Computed values

Crystal	Symmetry	System	Method	Remark	Result
InPd4BiSb2	Imm2	-	PBEsol+DMFT	-	largest local d moment surviving at long times in the paramagnet 0.024 μB; largest equal-time local magnetic moment of any d shell 0.712 μB; effective mass enhancement 1.014
Sr<sub>4</sub>Al<sub>2</sub>InPbBi<sub>8</sub>	#25	-	MACE-MPA-0 (machine-learned potential)	-	highest phonon frequency at q = 0 for the cell used in the calculation 147.8 cm^-1
MoNi<sub>2</sub>(11-20) slab	#191	10.1 Å thick film	GAM	-	vacuum work function 4.64 eV
SnPtS<sub>2</sub>Se<sub>2</sub>	-	V<sub>Sn</sub><sup>×</sup> defect in a sheet, 36-site supercell	HSE06	doubtful	ionization energy 5.73 eV
Pd2PtGe2	Cmc21	-	vdW-DF-cx	-	density of states within about 0.2 eV of the Fermi energy 0.352 states/eV per atom
AuSnBi	#216	-	vdW-DF-cx	-	Fermi-surface average of v<sub>F</sub> 7.653 10⁵ m/s
MoMn<sub>2</sub>Al(110) slab	#225	4.1 Å thick film	LDA	doubtful	vacuum work function 4.48 eV
LaPdAuGe<sub>2</sub>	-	slab cut parallel to the (100) plane, around 9 Å in thickness, indices relative to the ordered structure's axes, outermost Au exchanged for Cu	HSE06	-	vacuum work function 4.04 eV